First-principles data

| Formula | Space group | System | Method | Density of states within about 0.4 eV of the Fermi energy [states/eV per atom] |
|---|---|---|---|---|
| Li2CdGe | Fm-3m | neutral Li vacancy (V_Li), 32-atom cell | r2SCAN meta-GGA | 0.283 |
| Ti2GaN | P63/mmc | In substituting for Ti, 2.78% In | DFT (PBEsol) | 0.427 |